With BEEF-vdW, we obtain for Ta8Ru3Zn [P4/mmm, No. 123] a formation energy from the elements of -0.18 eV per atom. With WC, we obtain for ordered Mg0.375Cd0.25Zn0.375O [Cm, No. 8] (remark: doubtful: it includes the strain energy of another functional's geometry) a formation energy from the elements of -1.77 eV per atom. Calculations on C10H12P2O4 [P-1, No. 2] with LDA (remark: doubtful: it includes the strain energy of another functional's geometry) yield a formation energy from the elements of -0.34 eV per atom. Calculations on MgSc4InC2 [P-6m2, No. 187] with r²SCAN yield a formation energy from the elements of -0.59 eV per atom. With HSE06, we obtain for ordered Ta0.5Nb0.5Co2 [P-3m1, No. 164] (remark: doubtful) a formation energy from the elements of -0.10 eV per atom. With SevenNet-l3i5+D3(BJ) (machine-learned potential), we obtain for MgLaScO4 [Aem2] a formation energy from the elements of -3.19 eV per atom. Calculations on TaMoCo5Ru [P4/mmm, No. 123] with PBEsol yield a formation energy from the elements of -0.15 eV per atom. With PBEsol, we obtain for FeNi3 [I4/mmm] a formation energy from the elements of -0.07 eV per atom. Calculations on BaLi4GeSi2 [P4/mmm, No. 123] with PBEsol yield a formation energy from the elements of -0.21 eV per atom. Calculations on H3Se2 [P1, No. 1] with r2SCAN+D3(BJ) yield a formation energy from the elements of 0.00 eV per atom. Calculations on Ta2SC [P63/mmc] with PBEsol yield a formation energy from the elements of -0.81 eV per atom. Calculations on α-Hg2MoO4 with BEEF-vdW (remark: doubtful: it includes the strain energy of another functional's geometry) yield a formation energy from the elements of -1.24 eV per atom. Calculations on ordered Zr0.5Ti0.5S0.5Se1.5 [Pm, No. 6] with rev-vdW-DF2 yield a formation energy from the elements of -1.32 eV per atom. Calculations on beta-Y2Si2O7 [C2/m] with r²SCAN yield a formation energy from the elements of -3.56 eV per atom. Calculations on Sr2RhAl [R3m, No. 160] with MS-PBEl yield a formation energy from the elements of -0.40 eV per atom. Calculations on Sc5Bi4Se [I4/m, No. 87] with PET-OMAD-S (machine-learned potential) yield a formation energy from the elements of -0.92 eV per atom.